| compound | symmetry | functional | remark | D(E) averaged from about 0.4 eV below to about 0.4 eV above E_F [states/eV per atom] |
|---|---|---|---|---|
| RhAl4 | I4/m | LDA+SOC | doubtful: the average over energy may be far from the value at the Fermi level itself, and can even change the other way | 0.386 |